Calculated properties

o-HfO2 (#29), C–Ti defect pair (CO–TiHf), charge -1, spin 1/2, on the O site with 3 Hf at a mean 2.10 Å, about C1 symmetry, nucleus: O with 3 Hf at 2.04 to 2.14 Å, 2.73 Å from the atom with the most spin; r2SCAN on HSE06 geometries (remark: this charge is never the stable one; the electron may be partly the host's own); quadrupole coupling eQVzz/h of ¹⁷O 1.61 MHz; net spin on the atom (in its Voronoi cell) 0.041 electrons
monoclinic ZrO2 (#14), C–C defect pair (CO–CO), charge +1, spin 1/2, on the O site with 3 Zr at a mean 2.09 Å and the O site with 3 Zr at a mean 2.09 Å, about C1 symmetry, nucleus: O with 4 Zr at 2.13 to 2.34 Å, 2.74 Å from the atom with the most spin; r2SCAN on HSE06 geometries; quadrupole coupling eQVzz/h of ¹⁷O -0.88 MHz; net spin on the atom (in its Voronoi cell) 0.015 electrons